SnBaO3 (space group R-3c, rhombohedral) by r²SCAN => heat of formation -2.46 eV/atom
InGa3Al4P8 (space group R3m) by BLYP (remark: doubtful: it includes the strain energy of another functional's geometry) => heat of formation -0.60 eV/atom
Sn5Si7 (space group Cm, monoclinic) by HSE => heat of formation 0.24 eV/atom
Cd4K2RbCsAs4 (space group C2/m, monoclinic) by PET-OMAD-S (machine-learned potential) => heat of formation -0.39 eV/atom
CdCl3 (space group C2) by N12 (remark: doubtful: it relaxed to a cell whose proportions differ from the given one's by over 8%) => heat of formation -0.74 eV/atom
WTi2Mg (space group P4/mmm, tetragonal) by optB88-vdW => heat of formation 0.02 eV/atom
AlCuZr (space group P6_3/mmc, hexagonal) by MACE-MPA-0 (machine-learned potential) => heat of formation -0.40 eV/atom
SrLi4P2 (space group R-3m) by r2SCAN+D3(BJ) => heat of formation -1.00 eV/atom